DFT results

We ran r2SCAN+rVV10 on La2 Sb1 in I4/mmm, #139 (wavelength: 520, thickness: 10) and found that its lowest plasma energy ħω_p over all polarisations is 1.71 eV, its plasma frequency anisotropy ωp,mid/ωp,max along the principal axes is 1, its reflectance at 520 nm is 41 %, its −ε1/ε2 at 520 nm is 0.00, its CIE L* is 71 and its a* (CIE 1976 L*a*b*) is 0.00.
When CrAl6 in Cmcm (wavelength: 633, thickness: 10) is calculated with r²SCAN, the lowest plasma energy ħω_p over all polarisations is 1.93 eV, the plasma frequency anisotropy ωp,mid/ωp,max along the principal axes is 0.80, the reflectance at 633 nm is 60 %, the −ε1/ε2 at 633 nm is 0.00, the CIE L* is 83 and the a* (CIE 1976 L*a*b*) is -1.
When Ga11 S16 in P-4m2, #115 is calculated with r²SCAN, the lowest plasma energy ħω_p over all polarisations is 2.19 eV, the plasma frequency anisotropy ωp,mid/ωp,max along the principal axes is 1, the solar absorption efficiency of a flat surface is 76 %, the T_vis (daylight, 10 nm thick film) is 84 %, the −ε1/ε2 at 633 nm is 0.00 and the reflectance at 633 nm is 20 %.
We ran r²SCAN on La2 Mo1 N3 in Immm, #71 and found that its lowest plasma energy ħω_p over all polarisations is 2.23 eV, its plasma frequency anisotropy ωp,mid/ωp,max along the principal axes is 0.81, its solar absorption efficiency of a flat surface is 58 %, its T_vis (daylight, 10 nm thick film) is 46 %, its −ε1/ε2 at 633 nm is 0.00 and its reflectance at 633 nm is 47 %.
When Cu4 Mn1 Te4 in C2/m, #12 (wavelength: 633, thickness: 10) is calculated with r²SCAN, the lowest plasma energy ħω_p over all polarisations is 2.60 eV, the plasma frequency anisotropy ωp,mid/ωp,max along the principal axes is 0.89, the reflectance at 633 nm is 30 %, the −ε1/ε2 at 633 nm is 0.00, the CIE L* is 63 and the a* (CIE 1976 L*a*b*) is 0.00.
We ran r²SCAN on Al1 Mg1 Y3 in P4_2nm, #102 (wavelength: 555, thickness: 200) and found that its lowest plasma energy ħω_p over all polarisations is 0.91 eV, its plasma frequency anisotropy ωp,mid/ωp,max along the principal axes is 0.65, its reflectance at 555 nm is 46 %, its −ε1/ε2 at 555 nm is 0.11, its CIE L* is 74.2 and its a* (CIE 1976 L*a*b*) is 3.
We ran r²SCAN on Pd6 Pr1 Th1 in P4/mmm, #123 and found that its lowest plasma energy ħω_p over all polarisations is 3.47 eV, its plasma frequency anisotropy ωp,mid/ωp,max along the principal axes is 1, its solar absorption efficiency of a flat surface is 52 %, its T_vis (daylight, 10 nm thick film) is 17 %, its −ε1/ε2 at 633 nm is 0.00 and its reflectance at 633 nm is 51 %.
When Se1 Si2 Te1 in Pm, #6 (wavelength: 633, thickness: 10) is calculated with GGA-PBEsol, the lowest plasma energy ħω_p over all polarisations is 1.66 eV, the plasma frequency anisotropy ωp,mid/ωp,max along the principal axes is 0.80, the reflectance at 633 nm is 78 %, the −ε1/ε2 at 633 nm is 0.80, the CIE L* is 89 and the a* (CIE 1976 L*a*b*) is -1.
We ran GGA-PBEsol on O2 Pr2 Sb1 in I4/mmm, #139 (wavelength: 555, thickness: 200) and found that its lowest plasma energy ħω_p over all polarisations is 0.26 eV, its plasma frequency anisotropy ωp,mid/ωp,max along the principal axes is 1, its width of the transparency window above the lowest plasmon is 0.55 eV, its reflectance at 555 nm is 14 %, its −ε1/ε2 at 555 nm is 0.00 and its CIE L* is 45.6.
We ran GGA-PBEsol on Ge1 La4 Sb1 Te2 in P2/m, #10 (wavelength: 633, thickness: 10) and found that its lowest plasma energy ħω_p over all polarisations is 3.01 eV, its plasma frequency anisotropy ωp,mid/ωp,max along the principal axes is 0.99, its width of the transparency window above the lowest plasmon is 0.00 eV, its reflectance at 633 nm is 35 %, its −ε1/ε2 at 633 nm is 0.00 and its CIE L* is 67.
When Ga2 Sc7 Te2 in C2/m, #12 (wavelength: 633, thickness: 10) is calculated with r2SCAN+rVV10, the lowest plasma energy ħω_p over all polarisations is 1.12 eV, the plasma frequency anisotropy ωp,mid/ωp,max along the principal axes is 0.73, the reflectance at 633 nm is 46 %, the −ε1/ε2 at 633 nm is 0.00, the CIE L* is 72 and the a* (CIE 1976 L*a*b*) is 0.00.
When Ta2Cr2C3 in C2/m (wavelength: 555, thickness: 200) is calculated with GGA-PBEsol, the lowest plasma energy ħω_p over all polarisations is 2.28 eV, the plasma frequency anisotropy ωp,mid/ωp,max along the principal axes is 0.86, the reflectance at 555 nm is 50 %, the −ε1/ε2 at 555 nm is 0.00, the CIE L* is 76.3 and the a* (CIE 1976 L*a*b*) is 4.